Simulation summary

AsCr₆N₂P (No. 121)
functional: HSE12
computed band gap: 0.00 eV

Fe2CoGaC (P2/m), B substituting for C, 1 in 6
functional: r2SCAN+rVV10
DOS within ~0.4 eV of EF: 0.587 states/eV per atom
spin polarization near the Fermi level: -41.67 %
net magnetic moment of the simulation cell (spin only): 31.76 μ_B
largest local spin magnetic moment μ_spin: 2.179 μ_B

Hg2Zn4S5Se (P3m1), neutral S-on-Hg antisite (site 1 of 2), 36-atom cell, from the pure elements
functional: r2SCAN+D3(BJ)-ATM
formation energy: 1.87 eV

B₂Cd₂O₅ (No. 2), copper incorporated on the cadmium sublattice (site 2 of 2), 1 of 8 replaced
functional: CAM-B3LYP
computed largest gap near EF: 7.209 eV
computed electronic gap between occupied and empty levels: 7.209 eV
net magnetic moment of the simulation cell (spin only): 1 μ_B
largest local spin magnetic moment μ_spin: 0.789 μ_B

Mn7CdO12 (Im-3), neutral Mn vacancy (4-fold site), 40-atom cell, from the pure elements
functional: DFT-PBEsol
formation energy: 2.74 eV

ScSeS (P21)
functional: r2SCAN+D3(BJ)-ATM
remark: doubtful: the cell's symmetry or starting geometry may have kept it from a lower structure
computed band gap: 0.00 eV

Co₂NiSi₂Ti (No. 11), (010) face, slab thickness = 3.6 Å
functional: DFT-r2SCAN
DOS within ~0.2 eV of EF: 0.849 states/eV per atom

Sr₃YZn₄ (No. 123)
functional: DFT-PBEsol
heat of formation: -0.19 eV per atom

In2Ga6As6BiP (Pm)
functional: DFT-r2SCAN
calculated density: 5.578 g cm⁻³
avg. NN distance rNN: 2.479 Å
a-axis lattice constant: 7.152 Å
unit cell dimension b: 4.111 Å
length of lattice vector c: 13.75 Å
conventional unit-cell parameter β: 99.93 deg

CuLaMgZn (No. 216), (110) face, slab thickness = 12.2 Å
functional: DFT-r2SCAN
avg. NN distance rNN: 2.844 Å
height difference between the highest and lowest nuclei in the film: 10.36 Å
minimum nearest-neighbour distance: 2.748 Å

Mn₃O₄Rb₂ (No. 2), aluminum incorporated on the manganese sublattice (site 2 of 2), 1 of 12 replaced
functional: DFT-HSE06
remark: not the ground state
computed largest gap near EF: 0.783 eV
computed electronic gap between occupied and empty levels: 0.385 eV
net magnetic moment of the simulation cell (spin only): 54 μ_B
largest local spin magnetic moment μ_spin: 4.247 μ_B

Cd₂Li₃Rb₃S₆Zn (No. 22)
functional: SOGGA11
remark: doubtful: it includes the strain energy of another functional's geometry
mixing energy relative to RbLiCdS₂ and RbLiZnS₂ in the I4̄m2 structure: -2.040 meV/atom

V11Fe (Immm), (001) surface, 6.2 Å film
functional: SevenNet-l3i5 (machine-learned potential)
specific surface energy: 2.49 J/m²

CrNi₃ (No. 194), neutral chromium vacancy defect, 24 atoms/cell
functional: DFT-r2SCAN
average outward displacement of the defect's nearest neighbors: -0.027 Å
greatest distance moved by any host atom: 0.038 Å

Hf4NbMoC2N4 (P1)
functional: PET-MAD-S 1.6 (machine-learned potential)
aggregate shear-wave velocity VS: 3.688 km s⁻¹
θD from elastic constants: 542.1 K

CuGaIrV (No. 216), (110) face, slab thickness = 14.7 Å
functional: DFT-PBEsol
DOS within ~0.2 eV of EF: 0.519 states/eV per atom
spin polarization near the Fermi level: -2.03 %
largest local spin magnetic moment μ_spin: 1.223 μ_B